With r²SCAN, we obtain for Y5Fe2In4 (space group Pbam, orthorhombic) a net magnetization of 0.00 μB/atom.
Calculations on C6H5N3OS (space group P21) with r2SCAN+rVV10 yield an electron effective mass m* along a direction tilted 2° from the reciprocal axis a* of 13 m_e and an electron effective mass along [010] of 20 m_e.